Computed values

We ran transition-state theory on rev-vdW-DF2//r²SCAN+rVV10 on the reaction [C6H4N3]* + MoCl5 → Cl* + [C6H4N3]MoCl4 at a full inhibitor layer of benzotriazole (bound by benzotriazole + OH* → C6H4N3* + H2O; 2.1 per nm²), less one molecule per cell, on a-SiO2 slab with 4.1 surface OH per nm² (in-plane cell area 1.45 nm², pressure of the gas 10 Pa) (remark: not checked against measurements; from a constrained structure, not a true saddle; one patch of a glass that a learned potential made; the reference layer relaxed to a lower form; the slab has a lower form; with estimated vibrations) and found that its log10 of the net rate per site in s⁻¹, ignoring competing reactions (250 °C) is -10.0, its log10 of the net rate per site in s⁻¹, ignoring competing reactions (400 °C) is -8.0 and its log10 of the net rate per site in s⁻¹, ignoring competing reactions (550 °C) is -6.7.